{"compound": "Zr36TiAl17C18", "space_group": "P-6m2", "method": "r2SCAN", "maximum magnetic moment on an individual atom [μ_B]": 1.29, "J_s [T]": 0.02, "modulus of the electron spin polarization P(E_F) [%]": 1, "energy by which FM order is favored over the best competing order [meV per magnetic atom]": 17}